Calculated properties

compound	system	method	remark	Fermi-referenced Cu 2p3/2 XPS binding energy calibrated to a single measured peak [eV]	XPS chemical shift of Cu 2p3/2 from the substrate component [eV]	Cu 2p3/2 CLS in the initial-state approximation, relative to the substrate peak [eV]	relaxation contribution to the Cu 2p3/2 chemical shift with respect to the substrate peak [eV]
pristine copper (111) substrate	surface Cu atom (bonded to H and 9 Cu; level with the adsorbate-free surface's top heavy atom; one of 3 alike) beside reacted SiH3Cl (split into ClH2Si (on Cu) and H (on Cu)), surface concentration Γ = 1.14 nm⁻²	r2SCAN ΔSCF on r2SCAN+rVV10 geometries	its lab check passed, but had no case like this; other products may be lower	932.74	-0.06	-0.15	0.09